DFT results

crystal & symmetry & case & theory & remark & result \\
\hline
cubic In$_{2}$O$_{3}$ & - & zinc-for-indium substitution complexed with hydrogen at an interstitial site ($\mathrm{Zn_{In}}$–$\mathrm{H_{i}}$), In site type: 6 × O at mean 2.19 Å, spin polarization 1 μB at q = +1 and 0 μB at q = 0, metastable minimum used for q = +1 & DFT (r2SCAN) & such barriers missed their lab check, and real ones can be far lower & classical capture barrier from the configuration-coordinate curves (electron capture at charge +1) 0.48 eV \\
monoclinic ZrO$_{2}$ & P2$_{1}$/c & carbon at an interstitial site ($\mathrm{C_{i}}$), total magnetic moment 1 μB for q = -1 and 0 μB for q = -2, metastable configuration at q = -1 & HISS & one charge is never the lowest (negative U); such barriers missed their lab check, and real ones can be far lower & classical capture barrier from the configuration-coordinate curves (electron capture at charge -1) 0.27 eV; Marcus capture barrier (electron capture at charge -1) 0.25 eV \\
InGaZnO$_{4}$ (indium gallium zinc oxide) & P2/m & nitrogen-for-oxygen substitution complexed with a tin-for-indium substitution ($\mathrm{N_{O}}$–$\mathrm{Sn_{In}}$), ordered cations, In site: 6 O, ⟨d⟩ = 2.19 Å, O site: 1 Ga + 3 In, ⟨d⟩ = 2.15 Å, M = 1 μB (q = +1) and 0 μB (q = 0) & hybrid DFT (HSE06) & the pair isn't bound at some charges; such barriers missed their lab check, and real ones can be far lower & classical capture barrier from the configuration-coordinate curves (electron capture at charge +1) 0.20 eV; Marcus capture barrier (electron capture at charge +1) 0.27 eV; classical capture barrier from the configuration-coordinate curves (hole capture at charge 0) 0.00 eV; Marcus capture barrier (hole capture at charge 0) 0.00 eV \\
zinc-blende GaAs & - & gold-for-gallium substitution ($\mathrm{Au_{Ga}}$), total spin moment of 1 μB in the -1 charge state and 0 μB in the -2 charge state & DFT (r2SCAN) & such barriers missed their lab check, and real ones can be far lower & classical capture barrier from the configuration-coordinate curves (electron capture at charge -1) 0.14 eV; Marcus capture barrier (electron capture at charge -1) 0.15 eV; Marcus capture barrier (hole capture at charge -2) 0.68 eV \\
rutile GeO$_{2}$ & - & vacant oxygen site ($\mathrm{Va_{O}}$), total spin moment of 1 μB in the +1 charge state and 0 μB in the 0 charge state & HISS & one charge is never the lowest (negative U); such barriers missed their lab check, and real ones can be far lower & classical capture barrier from the configuration-coordinate curves (electron capture at charge +1) 0.03 eV; Marcus capture barrier (electron capture at charge +1) 0.01 eV; classical capture barrier from the configuration-coordinate curves (hole capture at charge 0) 0.50 eV; Marcus capture barrier (hole capture at charge 0) 0.55 eV \\
HfZrO4 & Pc & Al on Hf's site, net spin 1 μB at charge 0 and 0 μB at charge -1 & HISS & the same atoms are lower as another defect; the host also self-traps holes; such barriers missed their lab check, and real ones can be far lower & classical capture barrier from the configuration-coordinate curves (hole capture at charge -1) 0.00 eV; Marcus capture barrier (hole capture at charge -1) 0.00 eV \\
zinc-blende InP & F-43m & In on P's site, net spin 1 μB at charge -1 and 0 μB at charge -2 & hybrid DFT (HSE06) & from an extrapolated curve; such barriers missed their lab check, and real ones can be far lower & classical capture barrier from the configuration-coordinate curves (hole capture at charge -2) 1.61 eV \\
m-HfO$_{2}$ & - & carbon-for-oxygen substitution complexed with a vacant oxygen site ($\mathrm{C_{O}}$–$\mathrm{Va_{O}}$), 3-fold Hf-coordinated O site (mean distance 2.08 Å) and 3-fold Hf-coordinated O site (mean distance 2.08 Å), total magnetic moment 1 μB for q = +3 and 0 μB for q = +2, metastable configuration for q = +2 & DFT (r2SCAN) & it has rearranged away from the named sites; one charge is never the lowest (negative U); such barriers missed their lab check, and real ones can be far lower & classical capture barrier from the configuration-coordinate curves (electron capture at charge +3) 0.81 eV; Marcus capture barrier (electron capture at charge +3) 0.40 eV \\